| crystal | case | method | remark | result |
|---|---|---|---|---|
| aqueous cleavage of the Si-O bond of Si(CH(CH3)2)(OH)2-OSiH3 (a cluster model of a low-k film or a silane's monolayer) by HF2⁻ | associative pathway, 3 additional explicit waters, etchant concentration 1 mol/L | LC-ωPBE-D3(BJ)/SMD//B3LYP-D4 | this method missed its lab check | Δ‡G at 25 °C (greatest increase from the reactants or any preceding local minimum) 72.4 kJ mol⁻¹; log10(k_Eyring/s⁻¹) per bond at 25 °C with 1 mol/L etchant 0.1 |
| aqueous oxidation of the Si-Si bond of Si(SiH3)(NH2)(OH)-SiH3 (a cluster model of silicon with nitrogen) by H2O2 | microsolvated by 3 additional H2O, c(etchant) = 1 mol/L, oxidation in multiple steps | PBE0-D3(BJ)/SMD//B3LYP-D4 | this method missed its lab check | Δ‡G at 25 °C (greatest increase from the reactants or any preceding local minimum) 55.6 kJ mol⁻¹; log10(k_Eyring/s⁻¹) per bond at 25 °C with 1 mol/L etchant 3.0 |
| HF2⁻-induced Si–O scission of Si(NH2)(OH)2-OSiH3 (SiON cluster model) in water | etchant conc. 1 M, 3 added explicit waters, 2nd alternate to the lowest path located, associative type | DLPNO-CCSD(T)/CBS//B3LYP-D4 plus ωB97M-V/SMD solvation | this method missed its lab check | Δ‡G at 25 °C (greatest increase from the reactants or any preceding local minimum) 77.1 kJ mol⁻¹ |
| Si–Si bond cleavage in the silicon cluster model Si(SiH3)F2-SiH3 by two HF molecules in aqueous solution | 3 additional explicit water molecules, 1 M preassociated etchant, alternative associative pathway, not the lowest path found | DLPNO-CCSD(T)/CBS//B3LYP-D4 plus ωB97M-V/SMD solvation | this method missed its lab check; the vibrations don't confirm a saddle | Δ‡G at 25 °C (greatest increase from the reactants or any preceding local minimum) 103.7 kJ mol⁻¹ |
| H3O⁺-assisted Si–O bond cleavage by HF in the low-k organosilicate cluster model Si(CH3)(OH)2-OH in aqueous solution | 3 additional explicit water molecules, 1 M preassociated etchant, alternative associative pathway, not the lowest path found | LC-ωPBE-D3(BJ)/SMD//B3LYP-D4 | this method missed its lab check | Δ‡G at 25 °C (greatest increase from the reactants or any preceding local minimum) 71.9 kJ mol⁻¹ |
| splitting of the silicon–nitrogen bond of Si(OH)2-NH in the Si(OH)2NH(SiH2NH) ring, a molecular model of silicon nitride, on reaction with HF2⁻ in water | 3 extra explicit H2O, [etchant] = 1 M, direct, adduct-free alternative to the lowest pathway found | DLPNO-CCSD(T)/CBS//B3LYP-D4 plus ωB97M-V/SMD solvation | this method missed its lab check; ωB97M-V's Si-N barriers are far below those from measured etch rates | Δ‡G at 25 °C (greatest increase from the reactants or any preceding local minimum) 54.9 kJ mol⁻¹ |
| reaction of the HF2⁻ anion with Si(OH)3–OSi(OH)F2 (model compound for SiO2) that cleaves the Si–O linkage in water | associative pathway, 3 additional explicit waters, etchant concentration 1 mol/L | PBE0-D3(BJ)/SMD//B3LYP-D4 | this method missed its lab check | Δ‡G at 25 °C (greatest increase from the reactants or any preceding local minimum) 41.0 kJ mol⁻¹; log10(k_Eyring/s⁻¹) per bond at 25 °C with 1 mol/L etchant 5.6 |
| aqueous cleavage of the Si-Si bond of Si(OSiH3)(SiH3)(OH)-SiH3 (a cluster model of silicon with oxygen) by OH⁻ | associative pathway, 3 additional explicit waters, etchant concentration 1 mol/L | r²SCAN-D4/SMD//B3LYP-D4 | this method missed its lab check | Δ‡G at 25 °C (greatest increase from the reactants or any preceding local minimum) 46.1 kJ mol⁻¹; log10(k_Eyring/s⁻¹) per bond at 25 °C with 1 mol/L etchant 4.7 |
| the aqueous cleavage of the Nb-O bond of NbO(OH)2-ONbO(OH)2 (a cluster model of Nb2O5) by OH⁻ | 3 further explicit waters, etchant at 1 mol/L, hydrolysis | r²SCAN-D4/SMD//B3LYP-D4 | this method missed its lab check; the metal has fewer neighbors than in many solids, so may react far more easily than its film; the metal may hold too few waters; ωB97M-V's barriers on metals are below measured ones; forms with a further bridge, which can be much lower, were left out | Δ‡G at 25 °C (greatest increase from the reactants or any preceding local minimum) 51.5 kJ mol⁻¹; log10(k_Eyring/s⁻¹) per bond at 25 °C with 1 mol/L etchant 3.8 |
| aqueous cleavage of the Ge-Ge bond of GeH2(GeH3)-GeH3 (a cluster model of germanium) by water (helped by ethylenediamine) | microsolvated by 3 additional H2O, c(etchant) = 1 mol/L, direct path without an adduct | LC-ωPBE-D3(BJ)/SMD//B3LYP-D4 | this method missed its lab check; ωB97M-V's barriers for Ge and SiGe are far above those from measured etch rates | Δ‡G at 25 °C (greatest increase from the reactants or any preceding local minimum) 130.3 kJ mol⁻¹; log10(k_Eyring/s⁻¹) per bond at 25 °C with 1 mol/L etchant -10.0 |
| aqueous cleavage of the Si-O bond of Si(OH)2F-OSi(OH)3 (a cluster model of SiO2) by water (helped by acetic acid) | 3 additional explicit waters, etchant concentration 1 mol/L, associative mechanism, alternative to the lowest-energy path located | LC-ωPBE-D3(BJ)/SMD//B3LYP-D4 | this method missed its lab check | Δ‡G at 25 °C (greatest increase from the reactants or any preceding local minimum) 59.3 kJ mol⁻¹ |
| aqueous wet-etch step in which two HF together break the Si-O bond of the SiO2 model Si(OH)2F-OSi(OH)3 | 1 M pre-complexed etchant, +3 explicit H2O, associative route | PBE0-D3(BJ)/SMD//B3LYP-D4 | this method missed its lab check | Δ‡G at 25 °C (greatest increase from the reactants or any preceding local minimum) 41.3 kJ mol⁻¹; log10 of the Eyring rate constant per bond (s⁻¹) at 25 °C and 1 M preassociated etchant 5.6 |
| the aqueous cleavage of the Si-O bond of SiF2-O in the ring SiF2O(SiH2O) (a cluster model of strained SiO2) by OH⁻ | 3 further explicit waters, etchant at 1 mol/L, associative path | DLPNO-CCSD(T)/CBS//B3LYP-D4 plus ωB97M-V/SMD solvation | this method missed its lab check; rough, as its top isn't a saddle | Δ‡G at 25 °C (greatest increase from the reactants or any preceding local minimum) 37.8 kJ mol⁻¹; log10(k_Eyring/s⁻¹) per bond at 25 °C with 1 mol/L etchant 6.2 |
| aqueous-phase Si–O bond scission via O-attack of NH2OH on the SiO2 model cluster Si(OH)2F-OSiH3 | 3 additional explicit waters, etchant concentration 1 mol/L, associative mechanism, alternative to the lowest-energy path located | ωB97M-V/C-PCM//B3LYP-D4 | this method missed its lab check | Δ‡G at 25 °C (greatest increase from the reactants or any preceding local minimum) 91.1 kJ mol⁻¹ |
| the aqueous cleavage of the Si-Si bond of Si(SiH3)3-SiH3 (a cluster model of silicon) by OH⁻ | 3 further explicit waters, etchant at 1 mol/L, direct path with no adduct | PBE0-D3(BJ)/SMD//B3LYP-D4 | this method missed its lab check | Δ‡G at 25 °C (greatest increase from the reactants or any preceding local minimum) 73.9 kJ mol⁻¹; log10(k_Eyring/s⁻¹) per bond at 25 °C with 1 mol/L etchant -0.1 |
| aqueous cleavage of the Al-O bond of [Al(OH)(H2O)4-OH2]²⁺ by water | neat H₂O, water-exchange pathway, 3 added explicit H₂O | LC-ωPBE-D3(BJ)/SMD//B3LYP-D4 | this method missed its lab check; continuum solvation is poor at so high a charge; ωB97M-V's barriers on metals are below measured ones | Δ‡G at 25 °C (greatest increase from the reactants or any preceding local minimum) 32.8 kJ mol⁻¹; per-bond log10 TST rate (rate in s⁻¹) in water alone at T = 25 °C 7.1 |
| the aqueous cleavage of the Si-F bond of Si(OSiH3)3-F (a cluster model of fluorinated SiO2) by NH3 | 3 further explicit waters, etchant at 1 mol/L, associative path | ωB97M-V/SMD//B3LYP-D4 | this method missed its lab check | Δ‡G at 25 °C (greatest increase from the reactants or any preceding local minimum) 88.9 kJ mol⁻¹; log10(k_Eyring/s⁻¹) per bond at 25 °C with 1 mol/L etchant -2.8; log_10 of the per-bond second-order Eyring rate constant (M⁻¹ s⁻¹) at 25 °C in the dilute limit -2.8 |
| reaction of the OH⁻ anion with Hf(OH)2F–OHf(OH)3 (model compound for HfO2) that cleaves the Hf–O linkage in water | microsolvated by 3 additional H2O, c(etchant) = 1 mol/L, bond hydrolysis | ωB97M-V/C-PCM//B3LYP-D4 | this method missed its lab check; the metal has fewer neighbors than in many solids, so may react far more easily than its film; the metal may hold too few waters; ωB97M-V's barriers on metals are below measured ones; forms with a further bridge, which can be much lower, were left out | Δ‡G at 25 °C (greatest increase from the reactants or any preceding local minimum) 62.9 kJ mol⁻¹; log10(k_Eyring/s⁻¹) per bond at 25 °C with 1 mol/L etchant 1.8 |
| reaction of the OH⁻ anion with GeH2(OH)–SGeH3 (model compound for GeS2) that cleaves the Ge–S linkage in water | associative pathway, 3 additional explicit waters, etchant concentration 1 mol/L | PBE0-D3(BJ)/SMD//B3LYP-D4 | this method missed its lab check | Δ‡G at 25 °C (greatest increase from the reactants or any preceding local minimum) 48.6 kJ mol⁻¹; log10(k_Eyring/s⁻¹) per bond at 25 °C with 1 mol/L etchant 4.3 |
| reaction SiH(SiH3)(OH)-SiH3 + HF (Si-Si cleavage, aqueous, Si cluster model) | 3 additional explicit waters, etchant concentration 1 mol/L, associative mechanism, alternative to the lowest-energy path located | PBE0-D3(BJ)/SMD//B3LYP-D4 | this method missed its lab check | Δ‡G at 25 °C (greatest increase from the reactants or any preceding local minimum) 90.7 kJ mol⁻¹ |
| oxidative attack of Br2 on the Ge–S bond of the GeH2(OH)–SGeH3 cluster model of GeS2 in water | extra explicit H2O: 3, etchant: 1 mol/L, path: alternative to lowest found, mechanism: multistep oxidation | PBE0-D3(BJ)/SMD//B3LYP-D4 | this method missed its lab check; rough, as a constrained structure stands in for a saddle; the vibrations don't confirm a saddle | Δ‡G at 25 °C (greatest increase from the reactants or any preceding local minimum) 26.5 kJ mol⁻¹ |
| oxidative attack of H2O2 on the Si–Ge bond of the Si(SiH3)2(OH)–GeH3 cluster model of SiGe in water | microsolvated by 3 additional H2O, c(etchant) = 1 mol/L, oxidation in multiple steps | ωB97M-V/C-PCM//B3LYP-D4 | this method missed its lab check; ωB97M-V's barriers for Ge and SiGe are far above those from measured etch rates | Δ‡G at 25 °C (greatest increase from the reactants or any preceding local minimum) 89.0 kJ mol⁻¹; log10(k_Eyring/s⁻¹) per bond at 25 °C with 1 mol/L etchant -2.8 |
| the aqueous cleavage of the Si-O bond of Si(CH3)3-OSi(OH)3 (a cluster model of a silylated oxide or low-k film) by water (helped by NH3) | 3 further explicit waters, etchant at 1 mol/L, an alternative to the lowest path found, associative path | ωB97M-V/SMD//B3LYP-D4 | this method missed its lab check | Δ‡G at 25 °C (greatest increase from the reactants or any preceding local minimum) 97.5 kJ mol⁻¹ |
| aqueous cleavage of the Si-O bond of Si(OH)2-O in the ring Si(OH)2O(SiH2O)2 (a cluster model of strained SiO2) by water (helped by H3PO4) | associative pathway, 3 additional explicit waters, etchant concentration 1 mol/L | ωB97M-V/C-PCM//B3LYP-D4 | this method missed its lab check | Δ‡G at 25 °C (greatest increase from the reactants or any preceding local minimum) 88.5 kJ mol⁻¹; log10(k_Eyring/s⁻¹) per bond at 25 °C with 1 mol/L etchant -2.7 |